We ran optB88-vdW//rev-vdW-DF2 on AlCl4* → AlCl3* + Cl* on the Al-terminated Al3Ti(110) surface (remark: this method puts whole depositions too far uphill) and found that its reaction energy (each species adsorbed separately) is -0.34 eV.

We ran optB88-vdW//r2SCAN+rVV10 on the reaction GeH4 → GeH3* + H* (opening one of the surface's Si-O bonds) on dried amorphous SiO2 surface exposing strained Si sites (free OH density 1.4 nm⁻²) (1.45 nm² cell) (remark: not checked against measurements; one patch of a glass that a learned potential made; the slab has a lower form) and found that its reaction energy (from the separated reactants to the adsorbed products) is -1.14 eV.

When the reaction Rh(CH2CHCH2)3* + H* → Rh(CH2CHCH2)2* + CH3CHCH2* on Rh(111) is calculated with RPBE//rev-vdW-DF2 (remark: this method puts whole depositions too far uphill), the reaction energy (each species adsorbed separately) is -1.45 eV.

We ran RPBE//rev-vdW-DF2 on the reaction TiCl3* → TiCl2* + Cl* on Si-terminated TiSi(210) (axes b < c < a) (remark: this method puts whole depositions too far uphill) and found that its reaction energy (each species adsorbed separately) is 0.28 eV.

We ran r2SCAN on r2SCAN+rVV10 geometries on the reaction Si-C + H2O → Si-OH + H-C of one molecule with one Si-C bond in Si32C16O48H32 supercell representing OSG (SiCOH) with one CH2 bridge per three oxygen bridges (at one 1.86 Å bond picked as typical, with the attacked Si bonded to 2 O and 2 C, and the leaving C to 2 H and 2 Si at angles of 108°, 110° and 118° to the bond) (remark: the same calculation in r2SCAN+rVV10 missed its lab check on reaction energies; the glass is a bond-switching model) and found that its reaction energy (from the free gas and the empty glass, negative if favourable) is -0.16 eV.

When the reaction [C5H7O2]* + WCl5 → Cl* + [C5H7O2]WCl4 at a full inhibitor layer of acetylacetone (enol) (bound by Hacac + NH2* → C5H7O2* + NH3; 3.4 per nm²) on amorphous Si3N4 film surface with NH2 and NH site densities of 4.3 and 4.3 nm⁻², respectively (1.16 nm² cell) is calculated with rev-vdW-DF2//r2SCAN+rVV10 (remark: not checked against measurements; its edge-sharing tetrahedra may be unusually reactive; one patch of a glass that a learned potential made; the slab has a lower form), the reaction energy (from the separated reactants to the adsorbed products) is 0.09 eV and the reaction energy (from the separated reactants to the separated products) is -0.99 eV.

When the reaction SiH2CH3* + H* → SiH2* + CH4(g) (elimination from an adsorbed fragment; the group's CH3 leaves with the other site's H) at neighbouring atoms of two dimers in one row (Ge-SiH2CH3 and Ge-H) on otherwise H-passivated Si(001)-2×1 surface (2.36 nm² cell) is calculated with ωB97M-V//r2SCAN+rVV10 (remark: not checked against measurements; the path's product lies well above the lowest), the reaction energy (to the separated products) is 2.32 eV, the reaction energy (to the adsorbed products, before desorption) is 2.13 eV and the desorption energy of the gaseous product is 0.19 eV.

We ran r2SCAN+rVV10//rev-vdW-DF2 on the reaction AlH2(hfac)* → AlH2* + hfac* on Ru(0001) (hfac: hexafluoroacetylacetonate) (remark: this method puts whole depositions too far uphill) and found that its reaction energy (each species adsorbed separately) is 0.95 eV.